{"compound": "Cs3As4P3", "space_group": "R3", "method": "r2SCAN+rVV10", "formation energy [eV per atom]": -0.42}
{"compound": "lead molybdate", "space_group": "P2_1/c, no. 14", "method": "r2SCAN+U", "magnetic moment [μB per atom]": 0.00}
{"compound": "YCuSnSe3", "space_group": "R3m, no. 160", "method": "r2SCAN", "density [g/cm³]": 5.63, "energy above competing phases [meV/atom]": 76, "cohesive energy [eV/atom]": 4.19}
{"compound": "BiCuO2", "space_group": "P2_1/m, no. 11", "method": "r2SCAN+U", "density [g/cm³]": 7.80, "energy above competing phases [meV/atom]": 32}
{"compound": "Be2NOF5", "space_group": "P2_12_12_1, no. 19", "method": "HSE06", "calculated band gap [eV]": 5.62}
{"compound": "K2GaAlSn4", "space_group": "P2_1, no. 4", "system": "temperature: 300, mass of: K, mass: 23.0", "method": "Boltzmann equation in r2SCAN, with K's mass set to 23", "share of the lattice thermal conductivity that is tunnelling between modes at 300 K by the Boltzmann equation in r2SCAN, with one element's mass changed [%]": 8.23, "share of the heat-carrying phonons' scattering that is by four-phonon collisions at 300 K by the Boltzmann equation in r2SCAN, with one element's mass changed [%]": 6.9, "free path beyond which half of the heat is carried at 300 K by the Boltzmann equation in r2SCAN, with one element's mass changed [nm]": 62.1, "lattice thermal conductivity along a at 300 K by the Boltzmann equation in r2SCAN, with one element's mass changed [W/(m K)]": 1.33, "lattice thermal conductivity along b at 300 K by the Boltzmann equation in r2SCAN, with one element's mass changed [W/(m K)]": 1.58, "lattice thermal conductivity along c at 300 K by the Boltzmann equation in r2SCAN, with one element's mass changed [W/(m K)]": 1.46}
{"compound": "TaW3", "space_group": "Immm", "system": "(112) surface", "method": "r2SCAN", "surface energy [J/m²]": 3.38}
{"compound": "ZnSnSbP", "space_group": "Cc", "method": "r2SCAN+rVV10", "shear modulus [GPa]": 34, "Young's modulus [GPa]": 87}
{"compound": "Li2ZnSeS", "space_group": "R3m, no. 160", "method": "r2SCAN", "formation energy [eV per atom]": -1.23}
{"compound": "ZrNbS4", "space_group": "P-3m1, no. 164", "method": "r2SCAN+rVV10", "width of the hyperbolic range of photon energy [eV]": 0.01, "chroma C*": 7, "lightness L*": 69, "redness a*": -5, "yellowness b*": 5, "least plasma energy over polarisations [eV]": 0.30}
{"compound": "ScMo2B4P", "space_group": "P-6m2, no. 187", "method": "r2SCAN", "volume [Å³ per atom]": 10.5}
{"compound": "PrIr2Si2", "space_group": "P4/nmm, no. 129", "system": "(101)-oriented surface", "method": "r2SCAN", "surface energy [J/m²]": 1.77}
{"compound": "Cd2(BF4)As", "space_group": "I-42d, no. 122", "method": "HSE06", "calculated least direct gap [eV]": 3.13, "calculated band gap with spin-orbit coupling [eV]": 2.94}
{"compound": "K3LiBe2F8", "space_group": "P-3m1, no. 164", "method": "r2SCAN", "magnetic moment [μB per atom]": 0.00}
{"compound": "AlTi7N8", "space_group": "P4/mmm, no. 123", "method": "r2SCAN", "formation energy [eV per atom]": -1.85}
{"compound": "Ta5GaSn2", "space_group": "I4/mcm, no. 140", "system": "(101)-oriented surface", "method": "r2SCAN", "surface energy [J/m²]": 1.83}
{"compound": "Sc3Ni2In3", "space_group": "P-62m, no. 189", "system": "(20-21)-oriented surface, treated as non-magnetic", "method": "r2SCAN", "surface energy [J/m²]": 1.30}
{"compound": "CuPt2SnO7", "space_group": "P-1, no. 2", "method": "r2SCAN+U", "formation energy [eV per atom]": -1.00}
{"compound": "SmEr9Bi2Pt2Sn7Ge3O42", "space_group": "P-3m1", "method": "r2SCAN", "formation energy [eV per atom]": -2.55}
{"compound": "Mo3B2S9", "space_group": "P-62m", "method": "DD-r2SCANH with spin-orbit coupling", "calculated band gap [eV]": 1.84}
{"compound": "CsSn2I5", "space_group": "C2/m, no. 12", "method": "r2SCAN+rVV10", "remark": "without LO-TO splitting", "highest zone-center phonon [cm⁻¹]": 142}
{"compound": "CuAu2NbTe4", "space_group": "P-42m, no. 111", "system": "temperature: 300", "method": "derived from AMSET without the carriers' screening of phonons (r2SCAN's bands fitted to HSE06's, with spin-orbit coupling), and from the phonons' Boltzmann equation (r2SCAN)", "peak figure of merit with electrons at 600 K for the lattice scaled from 300 K": 0.94}
{"compound": "Ta2Cr4Si5", "space_group": "Ibam, no. 72", "method": "r2SCAN", "volume [Å³ per atom]": 13.0}
{"compound": "MgBe5N4", "space_group": "R3m, no. 160", "method": "r2SCAN", "density [g/cm³]": 2.88, "energy above competing phases [meV/atom]": 62, "cohesive energy [eV/atom]": 5.14}
{"compound": "Pd2Cu3", "space_group": "P4/m, no. 83", "method": "r2SCAN", "phonon-limited resistivity at 300 K along the best direction in r2SCAN [μΩ cm]": 2.54}
{"compound": "Cs2WO4", "space_group": "Pnma", "system": "(001) surface", "method": "r2SCAN", "ionization energy [eV]": 5.70}
{"compound": "Ti7N6", "space_group": "R-3", "method": "linear response in r2SCAN", "electron-phonon coupling λ": 0.40}
{"compound": "KAsS2", "space_group": "Cc, no. 9", "method": "r2SCAN+rVV10", "bulk modulus [GPa]": 17}
{"compound": "Nb2Ge", "space_group": "Pnma, no. 62", "method": "isotropic Eliashberg theory in r2SCAN", "superconducting temperature by isotropic Eliashberg theory [K]": 0.0, "measured": "Nb2Ge (phase not stated): superconducting temperature 1.9 K"}
{"compound": "WMoO6", "space_group": "P-1, no. 2", "method": "r2SCAN+U", "calculated least direct gap [eV]": 2.04}
{"compound": "BaZn2Sb2", "space_group": "Pnma", "method": "HSE06+D3", "formation energy [eV per atom]": -0.67}
{"compound": "LiCdInP2", "space_group": "P-4m2, no. 115", "method": "HSE06", "density-of-states mass of the holes in HSE06 [mₑ]": 0.58, "density-of-states mass of the electrons in HSE06 [mₑ]": 0.10, "complexity factor of the holes in HSE06": 1.7, "hole mass in HSE06, in the lightest direction [mₑ]": 0.37, "hole mass in HSE06, in the heaviest direction [mₑ]": 0.48, "least vertical distance from the holes' band to the next, near its edge, in HSE06 [eV]": 0.04}